Computed values

Compound, Space group, Method, Result
UK₂Br₆, P3̄1m, r²SCAN+rVV10, electron density of states mass 9.6 m_e; effective density of conduction states at 300 K 7.5e+20 per cm³; distance to the next conduction band of its spin 0.00 eV; distance to the conduction bottom of the other spin 0.88 eV; hole mass 31 m_e; hole density of states mass 11 m_e
NpSrN₃, C2/m, r2SCAN meta-GGA, energy of formation -1.2 eV/atom